First-principles data

## monoclinic ZrO2 (space group P21/c), Cl on O's site next to La on Zr's site, charge +1, spin 1/2, on the O site with 3 Zr at a mean 2.09 Å, about C1 symmetry, nucleus: Zr with 7 O at 2.06 to 2.26 Å, 2.26 Å from the atom with the most spin
PBEsol on HSE06 geometries results
remark: this charge is never the stable one; the isotropic part lacks core polarization
Zr-91 spin-dipolar hyperfine constant A_dip (A∥ = A_iso + 2A_dip): 0.14 MHz

## HfZrO4 (space group Pc), Si on Hf's site next to a vacancy of O, polar orthorhombic phase, Hf and Zr in alternate (001) planes, charge +1, spin 1/2, on the O site with 2 Hf and 2 Zr at a mean 2.19 Å, about C1 symmetry, nucleus: Zr with 6 O at 2.06 to 2.27 Å, 3.4 Å from the atom with the most spin
PBEsol on HSE06 geometries results
remark: hardly checked against measurements for such a metal; this charge is never the stable one; the orbital term is left out, and may be large; the isotropic part lacks core polarization
Zr-91 spin-dipolar hyperfine constant A_dip (A∥ = A_iso + 2A_dip): -8.98 MHz